Within DFT (r2SCAN), Pd dissolved in cubic ZrC [Fm-3m] (chemical potentials bounded by the elemental phases or spontaneous vacancy formation, competing compounds not considered) (remark: this method missed its lab check; this route is in doubt) is found to have a Zr-rich equilibrium activation enthalpy of diffusion via V_Zr, with its most stable site as the zero of energy of 11.61 eV and an activation energy for Zr-vacancy-mediated diffusion at equilibrium under C-rich conditions, referenced to the most stable site of 8.19 eV.